Simulation summary

hexagonal Ga3Th (P6_3/mmc, no. 194), (0001) face
functional: r²SCAN
vacuum work function: 3.9 eV